Calculated properties

Q: What does r2SCAN meta-GGA give for a substitutional C impurity at the N site (next to 2 Nb and 4 Zr) in Zr2TiNb2N5 (zirconium titanium niobium nitride) [I4mm] (1 of 25 replaced)?
A: The substitution energy is 1.39 eV.